{"compound": "a-Al0.73Hf0.27O1.251N0.256", "method": "r²SCAN+rVV10", "remark": "a learned potential made the glass; this method failed its lab check; its conductivities tend to be low", "Allen-Feldman thermal conductivity at 600 K [W m⁻¹ K⁻¹]": 1.26}
{"compound": "amorphous As39Ge8Te53", "method": "r²SCAN+rVV10", "remark": "a learned potential made the glass; this method failed its lab check; its conductivities tend to be low", "Allen-Feldman thermal conductivity at 600 K [W m⁻¹ K⁻¹]": 0.134}
{"compound": "a-Ge19Se49S32", "method": "r²SCAN+rVV10", "remark": "a learned potential made the glass; this method failed its lab check; its conductivities tend to be low", "Allen-Feldman thermal conductivity at 100 K [W m⁻¹ K⁻¹]": 0.114, "Allen-Feldman thermal conductivity at 150 K [W m⁻¹ K⁻¹]": 0.121, "Allen-Feldman thermal conductivity at 200 K [W m⁻¹ K⁻¹]": 0.124, "Allen-Feldman thermal conductivity at 250 K [W m⁻¹ K⁻¹]": 0.126, "Allen-Feldman thermal conductivity at 400 K [W m⁻¹ K⁻¹]": 0.128, "Allen-Feldman thermal conductivity at 500 K [W m⁻¹ K⁻¹]": 0.128}
{"compound": "a-Ge39Te21Se40", "method": "r²SCAN+rVV10", "remark": "a learned potential made the glass; this method failed its lab check; its conductivities tend to be low", "Allen-Feldman thermal conductivity at 600 K [W m⁻¹ K⁻¹]": 0.152}
{"compound": "amorphous 43.8Al2O3·26.6ZrO2·12.5La2O3·17.2TiO2", "method": "r²SCAN+rVV10", "remark": "a learned potential made the glass; this method failed its lab check; its conductivities tend to be low", "Allen-Feldman thermal conductivity at 100 K [W m⁻¹ K⁻¹]": 0.437, "Allen-Feldman thermal conductivity at 150 K [W m⁻¹ K⁻¹]": 0.650, "Allen-Feldman thermal conductivity at 200 K [W m⁻¹ K⁻¹]": 0.812, "Allen-Feldman thermal conductivity at 250 K [W m⁻¹ K⁻¹]": 0.932, "Allen-Feldman thermal conductivity at 400 K [W m⁻¹ K⁻¹]": 1.13, "Allen-Feldman thermal conductivity at 500 K [W m⁻¹ K⁻¹]": 1.19}
{"compound": "amorphous Si oxynitride with 50% N", "method": "r²SCAN+rVV10", "remark": "a learned potential made the glass; this method failed its lab check; its conductivities tend to be low", "Allen-Feldman thermal conductivity at 600 K [W m⁻¹ K⁻¹]": 1.43}
{"compound": "a-Ag7Sb43Se50", "method": "r²SCAN+rVV10", "remark": "a learned potential made the glass; this method failed its lab check; its conductivities tend to be low", "Allen-Feldman thermal conductivity at 600 K [W m⁻¹ K⁻¹]": 0.176}
{"compound": "amorphous Ge43Se36Te21", "method": "r²SCAN+rVV10", "remark": "a learned potential made the glass; this method failed its lab check; its conductivities tend to be low", "Allen-Feldman thermal conductivity at 100 K [W m⁻¹ K⁻¹]": 0.151, "Allen-Feldman thermal conductivity at 150 K [W m⁻¹ K⁻¹]": 0.160, "Allen-Feldman thermal conductivity at 200 K [W m⁻¹ K⁻¹]": 0.163, "Allen-Feldman thermal conductivity at 250 K [W m⁻¹ K⁻¹]": 0.165, "Allen-Feldman thermal conductivity at 400 K [W m⁻¹ K⁻¹]": 0.167, "Allen-Feldman thermal conductivity at 500 K [W m⁻¹ K⁻¹]": 0.167}
{"compound": "a-Ge25As45Se30", "method": "r²SCAN+rVV10", "remark": "a learned potential made the glass; this method failed its lab check; its conductivities tend to be low", "Allen-Feldman thermal conductivity at 600 K [W m⁻¹ K⁻¹]": 0.187}
{"compound": "amorphous Zn79In21 oxide", "method": "r²SCAN+rVV10", "remark": "a learned potential made the glass; this method failed its lab check; its conductivities tend to be low", "Allen-Feldman thermal conductivity at 600 K [W m⁻¹ K⁻¹]": 0.878}
{"compound": "a-Si0.81La0.19O1.482N0.282", "method": "r²SCAN+rVV10", "remark": "a learned potential made the glass; this method failed its lab check; its conductivities tend to be low", "Allen-Feldman thermal conductivity at 600 K [W m⁻¹ K⁻¹]": 0.934}
{"compound": "amorphous 60Al2O3·32ZrO2·8TiO2", "method": "r²SCAN+rVV10", "remark": "a learned potential made the glass; this method failed its lab check; its conductivities tend to be low", "Allen-Feldman thermal conductivity at 100 K [W m⁻¹ K⁻¹]": 0.496, "Allen-Feldman thermal conductivity at 150 K [W m⁻¹ K⁻¹]": 0.770, "Allen-Feldman thermal conductivity at 200 K [W m⁻¹ K⁻¹]": 0.981, "Allen-Feldman thermal conductivity at 250 K [W m⁻¹ K⁻¹]": 1.14, "Allen-Feldman thermal conductivity at 400 K [W m⁻¹ K⁻¹]": 1.40, "Allen-Feldman thermal conductivity at 500 K [W m⁻¹ K⁻¹]": 1.49}
{"compound": "a-(SnO2)0.726(In2O3)0.274", "method": "r²SCAN+rVV10", "remark": "a learned potential made the glass; this method failed its lab check; its conductivities tend to be low", "Allen-Feldman thermal conductivity at 600 K [W m⁻¹ K⁻¹]": 0.902}
{"compound": "amorphous 63.2Ta2O5·19.8Bi2O3·5.7Al2O3·11.3WO3", "method": "r²SCAN+rVV10", "remark": "a learned potential made the glass; this method failed its lab check; its conductivities tend to be low", "Allen-Feldman thermal conductivity at 600 K [W m⁻¹ K⁻¹]": 0.724}
{"compound": "a-Si31C35N16H18 (at.%, density 2.638 g/cm³)", "method": "r²SCAN+rVV10", "remark": "a learned potential made the glass; this method failed its lab check; its conductivities tend to be low", "Allen-Feldman thermal conductivity at 100 K [W m⁻¹ K⁻¹]": 0.448, "Allen-Feldman thermal conductivity at 150 K [W m⁻¹ K⁻¹]": 0.713, "Allen-Feldman thermal conductivity at 200 K [W m⁻¹ K⁻¹]": 0.907, "Allen-Feldman thermal conductivity at 250 K [W m⁻¹ K⁻¹]": 1.04, "Allen-Feldman thermal conductivity at 400 K [W m⁻¹ K⁻¹]": 1.27, "Allen-Feldman thermal conductivity at 500 K [W m⁻¹ K⁻¹]": 1.34}
{"compound": "amorphous 66.7ZrO2·26.7Bi2O3·6.7Nb2O5", "method": "r²SCAN+rVV10", "remark": "a learned potential made the glass; this method failed its lab check; its conductivities tend to be low", "Allen-Feldman thermal conductivity at 600 K [W m⁻¹ K⁻¹]": 0.828}
{"compound": "a-(HfO2)0.59(SiO2)0.41", "method": "r²SCAN+rVV10", "remark": "a learned potential made the glass; this method failed its lab check; its conductivities tend to be low", "Allen-Feldman thermal conductivity at 600 K [W m⁻¹ K⁻¹]": 0.752}
{"compound": "amorphous Si52La25Zr23 oxide", "method": "r²SCAN+rVV10", "remark": "a learned potential made the glass; this method failed its lab check; its conductivities tend to be low", "Allen-Feldman thermal conductivity at 600 K [W m⁻¹ K⁻¹]": 0.794}
{"compound": "amorphous 39.9Al2O3·60.1SrO", "method": "r²SCAN+rVV10", "remark": "a learned potential made the glass; this method failed its lab check; its conductivities tend to be low", "Allen-Feldman thermal conductivity at 100 K [W m⁻¹ K⁻¹]": 0.401, "Allen-Feldman thermal conductivity at 150 K [W m⁻¹ K⁻¹]": 0.541, "Allen-Feldman thermal conductivity at 200 K [W m⁻¹ K⁻¹]": 0.636, "Allen-Feldman thermal conductivity at 250 K [W m⁻¹ K⁻¹]": 0.702, "Allen-Feldman thermal conductivity at 400 K [W m⁻¹ K⁻¹]": 0.810, "Allen-Feldman thermal conductivity at 500 K [W m⁻¹ K⁻¹]": 0.844}
{"compound": "amorphous Ti55Ta45 oxide", "method": "r²SCAN+rVV10", "remark": "a learned potential made the glass; this method failed its lab check; its conductivities tend to be low", "Allen-Feldman thermal conductivity at 600 K [W m⁻¹ K⁻¹]": 1.01}
{"compound": "a-Al0.5Hf0.39Sc0.11O0.727N0.645", "method": "r²SCAN+rVV10", "remark": "a learned potential made the glass; this method failed its lab check; its conductivities tend to be low", "Allen-Feldman thermal conductivity at 100 K [W m⁻¹ K⁻¹]": 0.353, "Allen-Feldman thermal conductivity at 150 K [W m⁻¹ K⁻¹]": 0.523, "Allen-Feldman thermal conductivity at 200 K [W m⁻¹ K⁻¹]": 0.659, "Allen-Feldman thermal conductivity at 250 K [W m⁻¹ K⁻¹]": 0.763, "Allen-Feldman thermal conductivity at 400 K [W m⁻¹ K⁻¹]": 0.941, "Allen-Feldman thermal conductivity at 500 K [W m⁻¹ K⁻¹]": 0.999}
{"compound": "a-Si13Sb51Te36", "method": "r²SCAN+rVV10", "remark": "a learned potential made the glass; this method failed its lab check; its conductivities tend to be low", "Allen-Feldman thermal conductivity at 100 K [W m⁻¹ K⁻¹]": 0.132, "Allen-Feldman thermal conductivity at 150 K [W m⁻¹ K⁻¹]": 0.137, "Allen-Feldman thermal conductivity at 200 K [W m⁻¹ K⁻¹]": 0.139, "Allen-Feldman thermal conductivity at 250 K [W m⁻¹ K⁻¹]": 0.140, "Allen-Feldman thermal conductivity at 400 K [W m⁻¹ K⁻¹]": 0.141, "Allen-Feldman thermal conductivity at 500 K [W m⁻¹ K⁻¹]": 0.141}
{"compound": "a-SiYAlMgON (27.4 at.% Si, 4.1 at.% Y, 3.7 at.% Al, 2.2 at.% Mg, 50 at.% O and 12.5 at.% N)", "method": "r²SCAN+rVV10", "remark": "a learned potential made the glass; this method failed its lab check; its conductivities tend to be low", "Allen-Feldman thermal conductivity at 600 K [W m⁻¹ K⁻¹]": 1.20}
{"compound": "a-(SiO2)0.919(P2O5)0.081", "method": "r²SCAN+rVV10", "remark": "a learned potential made the glass; the cells have voids; this method failed its lab check; its conductivities tend to be low", "Allen-Feldman thermal conductivity at 100 K [W m⁻¹ K⁻¹]": 0.444, "Allen-Feldman thermal conductivity at 150 K [W m⁻¹ K⁻¹]": 0.617, "Allen-Feldman thermal conductivity at 200 K [W m⁻¹ K⁻¹]": 0.739, "Allen-Feldman thermal conductivity at 250 K [W m⁻¹ K⁻¹]": 0.829, "Allen-Feldman thermal conductivity at 400 K [W m⁻¹ K⁻¹]": 0.990, "Allen-Feldman thermal conductivity at 500 K [W m⁻¹ K⁻¹]": 1.05}